crystal, symmetry, system, functional, remark, result
"N-doped Nb(110) (one substitutional dopant, site 4.6 Å below the surface)", -, N moves off-site on relaxation, rev-vdW-DF2, -, Δz of N from the topmost clean-surface atoms (positive outward) -4.60 Å; N off-centering distance 1.60 Å; distance between N and the closest Nb atom 2.12 Å; atoms-in-molecules (AIM) charge of nitrogen -1.53 e; max. host atom displacement 0.43 Å
a-Si₃N₄ with 4.3 NH₂/nm² and 4.3 NH/nm², -, "reaction N-H* + Hf(NMe2)4 → N-Hf(NMe2)3* + HNMe2 (Hf(NMe2)4 = tetrakis(dimethylamido)hafnium), 1.16 nm² surface unit cell", optB88-vdW//r²SCAN+rVV10, not checked against measurements; includes a surface proton's move; its edge-sharing tetrahedra may be unusually reactive; one patch of a glass that a learned potential made; the slab has a lower form, "ΔE_rxn (separated reactants → adsorbed products) -1.04 eV; reaction energy to the fully separated products, referenced to the separated reactants -0.40 eV; net reaction energy with reactants and products at infinite separation and the surface annealed -1.14 eV; E_des of the gaseous product 0.64 eV"
amorphous HfO2 with 6.7 OH per nm², -, "reaction O-H* + benzaldehyde → O-(benzaldehyde·H)*, 1.19 nm² cell, gas at 10 Pa", transition-state theory on r²SCAN+rVV10, "this method missed its lab check on sticking probabilities; one patch of a glass that a learned potential made; the product can fall back, so it assumes a further step that takes 1 s; with estimated vibrations", "log10(r_net / s⁻¹) per site at 150 °C, competing reactions neglected -7.7; log10(r_net / s⁻¹) per site at 250 °C, competing reactions neglected -7.7; log10(r_net / s⁻¹) per site at 350 °C, competing reactions neglected -8.8; log10(r_net / s⁻¹) per site at 450 °C, competing reactions neglected -9.6"
amorphous InGaZnO4, -, "Zn atom (bonded to 4 O; to 3 O without the defect; 2.69 Å from the defect) at interstitial H (charge +1; as a hydroxyl; nearest metals Ga at 2.5 Å, Zn at 2.5 Å, Zn at 2.7 Å, Ga at 2.7 Å and Ga at 2.8 Å)", DFT (r2SCAN), such values missed their lab check; a learned potential made the glass; includes a lasting rearrangement of the glass, QCC C_Q for Zn-67 41.8 MHz; EFG asymmetry parameter η 0.46
a-InGaZnO (In:Ga:Zn = 4:1:1), -, "In atom (with a share of the trapped electrons; neighbours O at 2.25, 2.25, 2.30 and 2.39 Å; nearest metal In at 3.01 Å; 3.86 Å from the defect) at interstitial H (charge -1; as a hydroxyl; nearest metals Ga at 2.5 Å, Zn at 2.7 Å, In at 2.7 Å, Zn at 3.1 Å and In at 3.2 Å)", DFT (r2SCAN), "not checked against measurements; a learned potential made the glass; it may ionize in a larger cell; metals trap two of the electrons, and in HSE06 such forms are almost never as stable as charge +1; without the cell's charged background, about 0.2 eV higher per unit of positive charge; with the core hole its sign may differ", initial-state contribution to the In 1s binding energy shift from the average over In atoms in the defect-free film 0.42 eV; initial-state In 1s core-level shift (CLS) from the same atom's binding energy in the pristine structure 0.17 eV
interstitial H near the SiO₂/GaN interfaces on both polar faces, -, "N-face (000-1) GaN against SiO₂, interface 2, 2.2 Å into the GaN, neighbours 1 N (charge +1) or 3 Ga (charge -1)", TASK, one site in one model; a metastable level in HSE06; the same calculation in HSE06 missed its lab check, (0/-1) charge transition level above the VBM of GaN 1.07 eV
a-InGaZnO (In:Ga:Zn = 3:1:1), -, "Zn atom (with a share of the trapped electrons; neighbours O at 1.97, 1.98 and 2.12 Å; nearest metal Ga at 2.33 Å; 3.91 Å from the defect) at interstitial H (charge -1; as a hydroxyl; nearest metals In at 2.6 Å, In at 2.6 Å, In at 3.2 Å, Ga at 3.3 Å and Zn at 3.7 Å)", DFT (r2SCAN), "such values missed their lab check; a learned potential made the glass; metals trap two of the electrons, and in HSE06 such forms are almost never as stable as charge +1; the sign means little, as η is near 1", QCC C_Q for Zn-67 22.4 MHz; EFG asymmetry parameter η 0.85
cubic cobalt silicide CoSi₂, Fm-3m, "freestanding 3.07 nm (111) film, conduction along [10-1] at 300 K, partitioned by atomic-sphere projection weights, slab of 30 atomic layers cleaved to leave Si 0.77 Å above the underlying Co plane on each face, ordered array of 8.2 O adatoms per nm² on the upper face", DFT (r2SCAN), -, ballistic conductance fraction on the O adatoms 1.8 %; proportion of the total ballistic conductance G_bal in atomic plane 1 from the top (a plane of silicon) 1.3 %; proportion of the total ballistic conductance G_bal in atomic plane 2 from the top (a plane of cobalt) 9.2 %; proportion of the total ballistic conductance G_bal in atomic plane 3 from the top (a plane of silicon) 1.3 %; proportion of the total ballistic conductance G_bal in atomic plane 4 from the top (a plane of silicon) 0.9 %; proportion of the total ballistic conductance G_bal in atomic plane 5 from the top (a plane of cobalt) 7.5 %
pre-reaction complex of the gas-phase ligand exchange MoO₂Cl₂ + AlH(CH₃)₂ → MoH(O)₂Cl + Al(CH₃)₂Cl, -, S = 0, ωB97X-D3(BJ), -, Mo–Cl distance (bond broken in the reaction) 2.24 Å; Mayer bond order of the reaction's scissile Mo–Cl bond 1.08; Al–H distance (bond broken in the reaction) 1.69 Å; Mayer bond order of the reaction's scissile Al–H bond 0.52; Mo–H separation for the bond created by the reaction 2.08 Å; Mayer bond order of the Mo–H bond formed in the reaction 0.40
Rh(cod)Cp adsorbed on Rh(111) precovered with 1.3 (Cp) per nm², -, "1.57 nm² cell, cod: 1,5-cyclooctadiene", r²SCAN+rVV10//rev-vdW-DF2, the same calculation in rev-vdW-DF2 missed its lab check on clean surfaces; the slab's lower magnetic state isn't used, formation energy (against Rh(cod)Cp(g)) -1.56 eV; coverage-induced change in adsorption energy from the clean surface (positive if weaker) 0.37 eV
interstitial O in amorphous In-Zn oxide (In:Zn = 1:2), -, "at a site where it rests at charge 0 as a peroxide ion, with O bonded to In at 2.23 Å, In at 2.32 Å, and O bonded to In at 2.19 Å, In at 2.29 Å, In at 2.41 Å", DD-PBE0, "a learned potential made the glass; not checked against measurements, and a related check on crystals missed; one site in one model", E_c − ε(0/2-) 1.02 eV; ε(0/2-) − E_v 1.90 eV
gas-phase dissociation TeCl(OiPr)⁺ → Te(OiPr)⁺ + Cl, -, -, ωB97M-V//ωB97X-D3(BJ), not checked against measurements; the ion is at best metastable, 0 K dissociation energy 2.65 eV
"Ru/o-Hf₀.₅Zr₀.₅O₂/Ru stack in short circuit ((111)-oriented Pca2_1 film, (0001)-oriented metal)", -, "6 cation planes thick, ordered alloy, hcp Ru strained to fit the film, abrupt single-domain model, polarization counted from cubic fluorite, with Si in place of all the outermost cations at its top interface, polarized away from the top interface, at the interface that the polarization points toward", r²SCAN+rVV10, not checked against measurements; the film became distorted at an interface, density of atomic contacts across the interface between film-side O and electrode-side Ru 6.6 per nm²; shortest O(film)–Ru(electrode) distance 2.04 Å; mean contact distance between the film's oxygen and the electrode's ruthenium atoms 2.09 Å; density of atomic contacts across the interface between film-side Zr and electrode-side Ru 17.7 per nm²; shortest Zr(film)–Ru(electrode) distance 2.94 Å; mean contact distance between the film's zirconium and the electrode's ruthenium atoms 3.39 Å
Ru(0001) (clean surface), -, "reaction [S]* + Ru(tmm)(CO)3 → [S]Ru(tmm)(CO)2* + CO (Ru(tmm)(CO)3 = tricarbonyl(trimethylenemethane)ruthenium) at a full inhibitor layer of benzenethiol (bound by PhSH → C6H5* + S* + ½ H2; 1.9 per nm²), supercell area 1.57 nm², p_gas = 10 Pa", transition-state theory on optB88-vdW//r²SCAN+rVV10, not checked against measurements; an unconfirmed saddle; with estimated vibrations, "log10(r_net / s⁻¹) per site at 150 °C, competing reactions neglected -10.2; log10(r_net / s⁻¹) per site at 250 °C, competing reactions neglected -8.5; log10(r_net / s⁻¹) per site at 350 °C, competing reactions neglected -7.3"
bare Si(001)-2×1 surface with one Ge atom buried just below the reaction site, -, "reaction SiH3CH3(g) → SiH2CH3* + H* (dissociative adsorption) at the two atoms of one dimer (bare Si and bare Si), surface cell area 2.36 nm²", transition-state theory on HSE06-D3(BJ)//r²SCAN+rVV10, r2SCAN+rVV10 missed its lab check on barriers, "log10 of the reaction rate per free site in s⁻¹ from the gas at 1 Torr and 400 °C 4.0; log10 of the reaction rate per free site in s⁻¹ from the gas at 1 Torr and 600 °C 3.6; log10 of the reaction rate per free site in s⁻¹ from the gas at 1 Torr and 800 °C 3.3; log10 of the reaction rate per free site in s⁻¹ from the gas at 1 Torr and 1000 °C 3.2; lg(k/s⁻¹), adsorbed state → TS, at 400 °C 9.6; lg(k/s⁻¹), adsorbed state → TS, at 600 °C 10.2"
"Ge(100)-(2×1), with one OH and one H on each dimer, and every OH on the same side of the row", -, "reaction O-H* + Hf(NMe2)4 → O-Hf(NMe2)3* + HNMe2 (first ligand exchange), 1.28 nm² cell", rev-vdW-DF2//r²SCAN+rVV10, r2SCAN+rVV10 missed its lab check on barriers; no saddle was found; the barrier from the intact adsorbed state is unknown, "overall barrier height, largest energy difference between any state and a later, higher one, counting desorption 1.07 eV"